[transition-state theory on r2SCAN+rVV10] low-density SiO2 glass, one Cl2 molecule (remark: not checked against measurements; the glass is a bond-switching model; uncertain by an order of magnitude or more; a real film may be far more permeable): lg P at 200 °C (permeability P in mol/(m·s·Pa), dilute permeant, median over 5 cells) = -14.7, lg P at 400 °C (permeability P in mol/(m·s·Pa), dilute permeant, median over 5 cells) = -14.7, lg P at 900 °C (permeability P in mol/(m·s·Pa), dilute permeant, median over 5 cells) = -14.6
[transition-state theory on r2SCAN+rVV10] amorphous Si36O75H6 cell representing SiO2 with one OH per six silicon atoms, one Ar atom, bottleneck of one cell, ring atoms: 11 Si and 11 O, center to nearest atom of unperturbed glass: 1.51 Å, shortest contact: 2.49 Å for Ar–H (remark: not checked against measurements; the glass is a bond-switching model; uncertain by an order of magnitude or more; a real film may be far more permeable): common logarithm of that cell's permeation coefficient in mol/(m s Pa) for a dilute gas at 25 °C = -37.5, common logarithm of that cell's permeation coefficient in mol/(m s Pa) for a dilute gas at 200 °C = -28.8, common logarithm of that cell's permeation coefficient in mol/(m s Pa) for a dilute gas at 400 °C = -24.4
[transition-state theory on PBE0-D3(BJ) on r2SCAN+rVV10 geometries] silicon-rich a-SiN:H ([H] = 13 at.%, cell composition Si52N56H16), one H2O molecule (remark: not checked against measurements; the glass is a bond-switching model; for the intact gas, which may also react with the glass; may be too low, as a cell with no path isn't counted; uncertain by an order of magnitude or more; a real film may be far more permeable): log10 of the permeability in mol/(m s Pa) (dilute gas, 200 °C, median from one cell) = -61.4, log10 of the permeability in mol/(m s Pa) (dilute gas, 400 °C, median from one cell) = -48.1
[transition-state theory on r2SCAN+rVV10] fluorinated silicate glass (SiOF) containing 7 at.% F (Si36F8O68 cell), one Ar atom, passing through a ring of 7 Si and 7 O at one periodic cell's bottleneck, centred 2.01 Å from the nearest atom of the undisturbed structure, closest contact 2.72 Å between Ar of the gas and O of the glass (remark: not checked against measurements; the glass is a bond-switching model; uncertain by an order of magnitude or more; a real film may be far more permeable): common logarithm of that cell's permeation coefficient in mol/(m s Pa) for a dilute gas at 200 °C = -22.9, common logarithm of that cell's permeation coefficient in mol/(m s Pa) for a dilute gas at 400 °C = -20.3, common logarithm of that cell's permeation coefficient in mol/(m s Pa) for a dilute gas at 900 °C = -17.6
[transition-state theory on r2SCAN+rVV10] OSG (SiCOH) with two methyl groups per three Si atoms (modeled as Si27C18O45H54), one NH3 molecule (remark: not checked against measurements; the glass is a bond-switching model; uncertain by an order of magnitude or more; a real film may be far more permeable; in some cells a lower path may be missing, or what the saddle joins is unconfirmed, or the barrier is only a lower bound for its path, or the top is approximate, as no saddle converged): lg P at 25 °C (permeability P in mol/(m·s·Pa), dilute permeant, median over 5 cells) = -15.2, lg P at 200 °C (permeability P in mol/(m·s·Pa), dilute permeant, median over 5 cells) = -15.1, lg P at 400 °C (permeability P in mol/(m·s·Pa), dilute permeant, median over 5 cells) = -15.0
[transition-state theory on PBE0-D3(BJ) on r2SCAN+rVV10 geometries] HfO2 (amorphous), one Ar atom (remark: not checked against measurements; a learned potential made the glass; uncertain by an order of magnitude or more; a real film may be far more permeable; in some cells a lower path may be missing): lg P at 25 °C (permeability P in mol/(m·s·Pa), dilute permeant, median over 5 cells) = -104.9, lg P at 200 °C (permeability P in mol/(m·s·Pa), dilute permeant, median over 5 cells) = -71.4, lg P at 400 °C (permeability P in mol/(m·s·Pa), dilute permeant, median over 5 cells) = -54.3
[transition-state theory on r2SCAN+rVV10] ZrSiO4 (amorphous), one He atom, passing through a ring of 3 Zr, 2 Si and 5 O at one periodic cell's bottleneck, centred 1.99 Å from the nearest atom of the undisturbed structure, closest contact 2.15 Å between He of the gas and O of the glass (remark: this method missed its lab check on average over such films; a learned potential made the glass; uncertain by an order of magnitude or more; a real film may be far more permeable): common logarithm of that cell's permeation coefficient in mol/(m s Pa) for a dilute gas at 25 °C = -24.9, common logarithm of that cell's permeation coefficient in mol/(m s Pa) for a dilute gas at 200 °C = -20.6, common logarithm of that cell's permeation coefficient in mol/(m s Pa) for a dilute gas at 400 °C = -18.5, common logarithm of that cell's permeation coefficient in mol/(m s Pa) for a dilute gas at 900 °C = -16.3
[transition-state theory on r2SCAN on r2SCAN+rVV10 geometries] Ta2O5 (amorphous), one H2O molecule (remark: not checked against measurements; a learned potential made the glass; may hold only below about 10^-4 Pa; for the intact gas, which may also react with the glass; uncertain by an order of magnitude or more; a real film may be far more permeable; in some cells a lower path may be missing, or the top is approximate, as no saddle converged, or the gas reacts beyond the saddle, or one of the path's saddles is unconfirmed, so the barrier may be too low): lg P at 25 °C (permeability P in mol/(m·s·Pa), dilute permeant, median over 5 cells) = -37.2
[transition-state theory on r2SCAN+rVV10] HfSiO4 (amorphous), one H2O molecule, passing through a ring of 2 Hf, 5 Si and 7 O at one periodic cell's bottleneck, centred 1.46 Å from the nearest atom of the undisturbed structure, closest contact 1.60 Å between H of the gas and O of the glass (remark: not checked against measurements; a learned potential made the glass; for the intact gas, which may also react with the glass; a lower path may be missing; uncertain by an order of magnitude or more; a real film may be far more permeable): common logarithm of that cell's permeation coefficient in mol/(m s Pa) for a dilute gas at 200 °C = -24.0, common logarithm of that cell's permeation coefficient in mol/(m s Pa) for a dilute gas at 400 °C = -21.6, common logarithm of that cell's permeation coefficient in mol/(m s Pa) for a dilute gas at 900 °C = -19.1
[transition-state theory on rev-vdW-DF2 on r2SCAN+rVV10 geometries] amorphous SiC:H with a hydrogen content of 42 at.% (simulation cell Si40C44H60), one N2 molecule (remark: not checked against measurements; the glass is a bond-switching model; uncertain by an order of magnitude or more; a real film may be far more permeable; in some cells the top is approximate, as no saddle converged): lg P at 25 °C (permeability P in mol/(m·s·Pa), dilute permeant, median over 5 cells) = -50.0, lg P at 200 °C (permeability P in mol/(m·s·Pa), dilute permeant, median over 5 cells) = -37.2, lg P at 400 °C (permeability P in mol/(m·s·Pa), dilute permeant, median over 5 cells) = -30.6
[transition-state theory on r2SCAN+rVV10] SiBCN glass (H atomic fraction 8%, model stoichiometry Si28B24N54C8H10), one H2O molecule, bottleneck in one cell, ring of 3 Si + 4 B + 1 C + 6 N, center 1.63 Å from the closest atom of the pristine glass, closest contact d(H–N) = 1.64 Å (remark: not checked against measurements; the glass is a bond-switching model; may hold only below about 10^-3 Pa; for the intact gas, which may also react with the glass; uncertain by an order of magnitude or more; a real film may be far more permeable): common logarithm of that cell's permeation coefficient in mol/(m s Pa) for a dilute gas at 25 °C = -31.0
[transition-state theory on rev-vdW-DF2 on r2SCAN+rVV10 geometries] amorphous SiOC (9 at.% C, no H, modeled as Si42C10O64), one NH3 molecule (remark: not checked against measurements; the glass is a bond-switching model; may hold only below about 10^-3 Pa; for the intact gas, which may also react with the glass; uncertain by an order of magnitude or more; a real film may be far more permeable; in some cells a lower path may be missing): lg P at 25 °C (permeability P in mol/(m·s·Pa), dilute permeant, median over 5 cells) = -23.9
[transition-state theory on r2SCAN+rVV10] amorphous Si36N22C28H54 (SiCN:H, [H] = 39 at.%), one Ne atom, bottleneck geometry for a single cell: centre to nearest atom of the empty glass 2.17 Å, shortest guest–glass separation Ne···H 2.28 Å (remark: not checked against measurements; the glass is a bond-switching model; uncertain by an order of magnitude or more; a real film may be far more permeable): common logarithm of that cell's permeation coefficient in mol/(m s Pa) for a dilute gas at 25 °C = -13.7, common logarithm of that cell's permeation coefficient in mol/(m s Pa) for a dilute gas at 200 °C = -13.5, common logarithm of that cell's permeation coefficient in mol/(m s Pa) for a dilute gas at 400 °C = -13.4
[transition-state theory on PBE0-D3(BJ) on r2SCAN+rVV10 geometries] hydrogenated amorphous silicon nitride (a-SiN:H, 20 at.% H, Si44N62H26 supercell), one Xe atom (remark: not checked against measurements; the glass is a bond-switching model; uncertain by an order of magnitude or more; a real film may be far more permeable): lg P at 25 °C (permeability P in mol/(m·s·Pa), dilute permeant, median over 5 cells) = -106.5, lg P at 200 °C (permeability P in mol/(m·s·Pa), dilute permeant, median over 5 cells) = -72.6, lg P at 400 °C (permeability P in mol/(m·s·Pa), dilute permeant, median over 5 cells) = -55.4
[transition-state theory on r2SCAN+rVV10] organosilicate glass (SiCOH) with CH3/Si = 1/3 (Si30C10O55H30 model), one HF molecule, at the limiting constriction of one model cell, a ring with 10 Si and 10 O, centered 2.62 Å from the closest atom of the gas-free glass, tightest contact H–H at 2.14 Å (remark: not checked against measurements; the glass is a bond-switching model; may hold only below about 10^3 Pa; uncertain by an order of magnitude or more; a real film may be far more permeable): common logarithm of that cell's permeation coefficient in mol/(m s Pa) for a dilute gas at 25 °C = -9.8
[transition-state theory on r2SCAN+rVV10] Si4O5N2 (amorphous), one Ne atom, passing through a ring of 6 Si, 3 N and 3 O at one periodic cell's bottleneck, centred 2.05 Å from the nearest atom of the undisturbed structure, closest contact 2.38 Å between Ne of the gas and O of the glass (remark: not checked against measurements; a learned potential made the glass; the top is approximate, as no saddle converged; uncertain by an order of magnitude or more; a real film may be far more permeable): common logarithm of that cell's permeation coefficient in mol/(m s Pa) for a dilute gas at 25 °C = -22.2, common logarithm of that cell's permeation coefficient in mol/(m s Pa) for a dilute gas at 200 °C = -19.0, common logarithm of that cell's permeation coefficient in mol/(m s Pa) for a dilute gas at 400 °C = -17.4, common logarithm of that cell's permeation coefficient in mol/(m s Pa) for a dilute gas at 900 °C = -15.7